Simulation summary

Compound  System  Method  Remark  Enthalpy of mixing from the two-dimensional end members MnPSe3 and MnSbSe3 of the same structure type [meV atom⁻¹]
Mn2SbPSe6  isolated sheet  PET-OMat-S (machine-learned potential)  doubtful: the cell and its end members may not have kept one structure  -8.167